Within PBE, Sn₂AuAg₄In₅ in Cm, No. 8 is found to have an energy of formation of -0.01 eV per atom.
Within HSE06@PBE, the (112̄0) surface plane of sodium bismuth disulfide in R3̄m, No. 166 (d_slab = 16.3 Å) is found to have an electron affinity of 3.03 eV.
HfZrSe₄ in R3̄m, No. 166 was studied in PBEsol, where its density of states within about 0.4 eV of the Fermi level equals 0.362 states/eV per atom.
FeMo₂ in P3̄m1, No. 164 was studied in PBEsol, where its net moment equals 0.82 μB per atom.